DFT results

amorphous InGaZnO4, O atom (bonded to 1 In and 3 Zn; 3.66 Å from the defect) at an O vacancy holding two H (charge +2; as one H on metal and a hydroxyl; the missing O was bonded to 3 In and 1 Ga; nearest metals In at 2.1 Å, In at 2.2 Å, Ga at 2.3 Å, In at 2.4 Å and Ga at 3.4 Å) | LAK on r²SCAN geometries (remark: such values missed their lab check; a learned potential made the glass) | ¹⁷O QCC (C_Q): 3.02 MHz